DFT results

## a-GaZnO (Ga:Zn = 2:1), Ga atom (neighbours O at 1.85, 1.87, 1.92 and 1.97 Å; nearest metal Ga at 2.92 Å; 2.21 Å from the defect) at an O vacancy (charge +1; the missing O was bonded to 3 Ga; nearest metals Ga at 1.6 Å, Ga at 1.9 Å, Ga at 2.2 Å, Zn at 3.4 Å and Ga at 3.5 Å)
LAK on r²SCAN geometries results
remark: a learned potential made the glass; this form is never the stable one in HSE06
s-like net spin within the atom's PAW radius: 0.000 electrons
p-projected spin density integrated over the atomic PAW sphere: 0.005 electrons
on-site d spin population (PAW sphere): 0.006 electrons

## amorphous phase of In-Ga-Zn-O with 1:1:2 cation stoichiometry, In atom (neighbours O at 2.14, 2.14, 2.21 and 2.27 Å; nearest metal In at 3.40 Å; 2.09 Å from the defect) with the most spin in its sphere at an O vacancy holding two H (charge +1; as H2; the missing O was bonded to 2 In and 2 Zn; nearest metals In at 2.1 Å, Zn at 2.3 Å, In at 2.6 Å, Zn at 3.0 Å and Ga at 3.4 Å)
HSE06 on r²SCAN geometries results
remark: a learned potential made the glass; it may ionize in a larger cell; this form is never the stable one in HSE06
s-like net spin within the atom's PAW radius: 0.202 electrons
p-projected spin density integrated over the atomic PAW sphere: 0.074 electrons
on-site d spin population (PAW sphere): 0.009 electrons